Calculated properties

According to RPBE-D3//r2SCAN+rVV10, SiMe3(OEt) adsorbed on Si0.5Ge0.5(100)-(2×1), with one H on each dimer atom (intact molecule, surface coverage 0.82 nm^-2) (remark: not checked against measurements; one random arrangement of the alloy) has an adsorption energy (negative if bound) of -0.42 eV.

According to RPA+rSE@PBEsol//r2SCAN+rVV10, MeOH adsorbed on α-cristobalite SiO2(101) with 2.4 OSiMe3 and 2.4 OH per nm² (intact molecule, surface coverage 0.61 nm^-2) (remark: not checked against measurements; one of several forms of this termination) has an adsorption energy (negative if bound) of -0.74 eV.

According to r2SCAN+rVV10, acetone adsorbed on fluorinated monoclinic HfO2(-111), with 18.3 F per nm² (coverage 0.76 per nm², intact) (remark: not checked against measurements; the surface is metastable, as it has a lower form; a bond of the surface opens) has an adsorption energy (negative if bound) of -1.48 eV.

According to optB88-vdW//rev-vdW-DF2, N2 adsorbed on the Ru(0001) surface precovered with 11.8 × 10^14 O atoms/cm² (lateral cell area: 1.02 nm²) (remark: the same calculation in rev-vdW-DF2 missed its lab check on clean surfaces) has an adsorption energy (negative if bound) of -0.28 eV and a change in adsorption energy from the clean surface (positive if weaker) of 0.45 eV.

According to optB88-vdW//rev-vdW-DF2, CH3NH2 on Cu(111) (remark: the same calculation in rev-vdW-DF2 missed its lab check) has an adsorption energy (negative if bound) of -0.86 eV and a formation energy (against CH4(g), NH3(g) and H2(g)) of 0.17 eV.

At the rev-vdW-DF2 level, tmeda adsorbed on Co/Si-terminated CoSi(100) (tmeda: tetramethylethylenediamine) (remark: this method missed its lab check) shows an adsorption energy (negative if bound) of -2.02 eV and a formation energy (against CH4(g), NH3(g) and H2(g)) of 3.73 eV.

At the r2SCAN+rVV10 level, SiH(NMe2)3 adsorbed on bare AlN(10-10) (intact molecule, surface coverage 1.08 nm^-2) (remark: not checked against measurements; at best metastable, as a reacted form is lower in r2SCAN+rVV10) shows an adsorption energy (negative if bound) of -2.57 eV.

According to RPBE//rev-vdW-DF2, Si2Cl6(ads) on NbSi2(10-12) (Si-term., 3.9 CH3O/nm² preadsorbed) (lateral cell area: 1.53 nm²) (remark: the same calculation in rev-vdW-DF2 missed its lab check on clean surfaces; the surface itself rearranges; the layer rearranges into a higher form than its reference, and a lower one may exist; an adsorbed state may be short-lived) has an adsorption energy (negative if bound) of 0.89 eV.

According to optB88-vdW//rev-vdW-DF2, SiH3N(CH3)2 adspecies on the Si-terminated (011) surface of PtSi (cell axes b < a < c) (remark: the same calculation in rev-vdW-DF2 missed its lab check) has an adsorption energy (negative if bound) of -1.43 eV and a formation energy (against CH4(g), NH3(g), SiH4(g) and H2(g)) of 0.15 eV.

According to vdW-DF2, Ru(EtCp)2 adsorbed on Co(0001), with a full layer of H in fcc hollows (intact molecule, surface coverage 1.19 nm^-2) (remark: not checked against measurements; a dense layer's value rather than a lone molecule's) has an adsorption energy (negative if bound) of -0.92 eV.

At the r2SCAN+rVV10//rev-vdW-DF2 level, CH3(ads) on CoSi2(110) with Co/Si termination (remark: the same calculation in rev-vdW-DF2 missed its lab check) shows an adsorption energy (negative if bound) of -2.22 eV and a formation energy (against CH4(g) and H2(g)) of 0.12 eV.

At the rev-vdW-DF2 level, CH2CO on Ir(111) (remark: this method missed its lab check) shows an adsorption energy (negative if bound) of -1.84 eV and a formation energy (against CH4(g), H2O(g) and H2(g)) of 2.02 eV.

At the RPBE-D3//r2SCAN+rVV10 level, NH3 on Si(110) whose top Si atoms each carry one H (intact molecule, surface coverage 0.80 nm^-2) (remark: not checked against measurements) shows an adsorption energy (negative if bound) of -0.14 eV.

At the r2SCAN+rVV10 level, HfCl4 on rutile SnO2(110) with a fluorinated surface of 4.7 terminal and 4.7 bridging F per nm² (intact molecule, surface coverage 0.78 nm^-2) (remark: not checked against measurements; partly dissociated, with a bond stretched by over 18%; depends on the slab's thickness; a bond of the surface opens) shows an adsorption energy (negative if bound) of -1.43 eV.

According to r2SCAN+rVV10//rev-vdW-DF2, SiI2 adsorbed on Si-terminated ZrSi2(021) (axes c < a < b) (remark: the same calculation in rev-vdW-DF2 missed its lab check) has an adsorption energy (negative if bound) of -2.81 eV and a formation energy (against HI(g), SiH4(g) and H2(g)) of -2.63 eV.

According to r2SCAN+rVV10, SF4 adsorbed on fluorinated α-Al2O3(0001), with 15.3 bridging F per nm² (coverage 0.73 per nm², intact) (remark: not checked against measurements) has an adsorption energy (negative if bound) of -0.28 eV.

At the RPBE//rev-vdW-DF2 level, Al(CH3CH(CH2)CH3)2(iPr-amd) adsorbed on Al/Co-terminated CoAl(110) (iPr-amd: N,N'-diisopropylacetamidinate) (remark: the same calculation in rev-vdW-DF2 missed its lab check) shows an adsorption energy (negative if bound) of 1.91 eV and a formation energy (against Al(s), CH4(g), NH3(g) and H2(g)) of 15.72 eV.

According to rev-vdW-DF2, MoOCl2 adsorbed on Si-terminated tetragonal MoSi2(112) (remark: this method missed its lab check; some starts fell apart, so it may be short-lived) has an adsorption energy (negative if bound) of -4.08 eV and a formation energy (against Mo(s), HCl(g), H2O(g) and H2(g)) of -3.00 eV.

According to r2SCAN+rVV10, COS(ads) on freestanding ML-MoS2 (intact molecule, surface coverage 0.72 nm^-2) (remark: not checked against measurements) has an adsorption energy (negative if bound) of -0.21 eV.

At the RPBE//rev-vdW-DF2 level, CH4 on Mo(111) (remark: the same calculation in rev-vdW-DF2 missed its lab check) shows an adsorption energy (negative if bound) of 0.12 eV.

At the rev-vdW-DF2 level, pyridine adsorbed on θ-TaN(0001), with a full layer of NH in the places of the next N (intact molecule, surface coverage 1.12 nm^-2) (remark: not checked against measurements; an idealized termination) shows an adsorption energy (negative if bound) of -0.42 eV.

At the RPA@PBEsol//r2SCAN+rVV10 level, HCl adsorbed on hydroxylated bixbyite Y2O3(111), with 3.1 bridging OH per nm² (coverage 0.52 per nm², intact) (remark: not checked against measurements; at best metastable, as a reacted form is lower in r2SCAN+rVV10) shows an adsorption energy (negative if bound) of -0.23 eV.

At the r2SCAN+rVV10//rev-vdW-DF2 level, chd adsorbed on N/Ti-terminated TiN(100) (chd: 1,3-cyclohexadiene) (remark: the same calculation in rev-vdW-DF2 missed its lab check) shows an adsorption energy (negative if bound) of -0.99 eV and a formation energy (against CH4(g) and H2(g)) of 6.41 eV.

According to optB88-vdW//rev-vdW-DF2, AlH2(N(CH3)2) adsorbed on Al-terminated θ-CuAl2(001) (remark: the same calculation in rev-vdW-DF2 missed its lab check; some starts fell apart, so it may be short-lived) has an adsorption energy (negative if bound) of -2.31 eV and a formation energy (against Al(s), CH4(g), NH3(g) and H2(g)) of -0.15 eV.

According to rev-vdW-DF2//r2SCAN+rVV10, MeSO3H adsorbed on β-Si3N4(0001) with 6.0 F and 6.0 NH per nm² (intact molecule, surface coverage 0.67 nm^-2) (remark: not checked against measurements) has an adsorption energy (negative if bound) of -0.63 eV.

At the ωB97M-V//r2SCAN+rVV10 level, BCl3(ads) on freestanding ML-WS2 (intact molecule, surface coverage 0.72 nm^-2) (remark: not checked against measurements) shows an adsorption energy (negative if bound) of -0.44 eV.

According to RPA@PBEsol//r2SCAN+rVV10, AlMe3 adsorbed on 4H-SiC(0001), with one H on each top Si atom (coverage 1.02 per nm², intact) (remark: not checked against measurements; counts from the monomer, though the vapour can be largely dimers) has an adsorption energy (negative if bound) of -0.25 eV.

At the r2SCAN+rVV10 level, SiH2 adsorbed on hydroxylated anatase TiO2(001), with 4.7 terminal OH per nm² (coverage 0.78 per nm², intact) (remark: not checked against measurements; the gap nearly closes, so it's sensitive to the cell and method; the real surface's reconstruction is left out; a bond of the surface opens) shows an adsorption energy (negative if bound) of -4.37 eV.

According to r2SCAN+rVV10//rev-vdW-DF2, CH3C(CH2)OH adsorbed on Al/Rh-terminated RhAl(110) (remark: the same calculation in rev-vdW-DF2 missed its lab check) has an adsorption energy (negative if bound) of -1.29 eV and a formation energy (against CH4(g), H2O(g) and H2(g)) of 2.44 eV.

According to r2SCAN+rVV10, octafluorocyclobutane adsorbed on Ge(100)-(2×1), with one Cl on each dimer atom (coverage 0.78 per nm², intact) (remark: not checked against measurements) has an adsorption energy (negative if bound) of -0.25 eV.

At the r2SCAN+rVV10 level, EtCOOH adsorbed on bare β-Mo2N(001) (intact molecule, surface coverage 0.69 nm^-2) (remark: this method missed its lab check; the surface is metastable, as it has a lower form) shows an adsorption energy (negative if bound) of -1.96 eV.

At the HSE06-D3//r2SCAN+rVV10 level, Ta(NtBu)(NEt2)3 adsorbed on bare MgO(100) (intact molecule, surface coverage 0.57 nm^-2) (remark: not checked against measurements) shows an adsorption energy (negative if bound) of -1.72 eV.